DFT results

| Compound | Symmetry | Case | Method | Remark | γ_surf [J m-2] | experiment |
|---|---|---|---|---|---|---|
| (100) SrAg2Si2 surface | No. 139 | thickness t = 8.8 Å | vdW-DF-C09 | doubtful: it includes the strain energy of another functional's geometry | 1.33 | - |
| AgInS2 | Pna21 | (100) surface, 10.5 Å film | r2SCAN | - | 0.44 | - |
| (100) Ba2Ca5 surface | No. 12 | thickness t = 6.6 Å | PBEsol | - | 0.49 | - |
| Ni2GeSi | Pmc21 | (010) surface, 16.9 Å film | PBEsol | - | 2.22 | - |
| (11-20) CoPdNi surface | No. 156 | thickness t = 3.9 Å | PET-OMat-S (machine-learned potential) | - | 1.89 | - |
| (110) MgLaAuAl surface | No. 216 | thickness t = 12.7 Å | revPBE | doubtful: it includes the strain energy of another functional's geometry | 0.69 | - |
| HfNi2Si2 | I4/mmm | (100) surface, 3.7 Å film | PBE | - | 2.18 | - |
| Ge2SiC | P3m1 | (11-20) surface, 5.4 Å film | PBE+D3(BJ) | doubtful: it includes the strain energy of another functional's geometry | 1.07 | - |
| (111) Mo surface | No. 229 | thickness t = 5.4 Å | MACE-MPA-0 (machine-learned potential) | - | 3.20 | Mo (bcc, Im-3m): mean surface energy = 2.2 J/m² |
| (11-20) PbCdSTe surface | No. 160 | thickness t = 8.5 Å | PBE | - | 0.10 | - |
| (11-20) AuInTe2 surface | No. 156 | thickness t = 4.5 Å | LDA | doubtful: it includes the strain energy of another functional's geometry | 0.26 | - |
| CuPt-ordered InGaSb2 | R3m | (11-20) surface, 8.9 Å film | vdW-DF-cx | doubtful: it includes the strain energy of another functional's geometry | 0.52 | - |
| Mn2GaB | Pmn21 | (010) surface, 19.4 Å film | PBEsol | - | 1.75 | - |
| (010) HfZrO4 surface | No. 65 | thickness t = 10.4 Å | PET-OMat-S (machine-learned potential) | - | 1.09 | - |
| (001) β-SbO2 surface | No. 15 | thickness t = 9.1 Å | MACE-MPA-0 (machine-learned potential) | - | 1.20 | - |
| (0001) Zr3C2 surface | No. 167 | thickness t = 10.7 Å | PBEsol | - | 1.17 | - |